DFT results

When the reaction Ir(MeCp)(cod)* → Ir(cod)* + (MeCp)* on Ir(211) precovered with 1.1 (MeCp) per nm² (1.82 nm² cell, cod: 1,5-cyclooctadiene) is calculated with rev-vdW-DF2 (remark: this method missed its lab check on clean surfaces' barriers; an adsorbate's ring lies on the surface, and has nearly left its metal), the activation energy from the adsorbed reactant is 0.11 eV.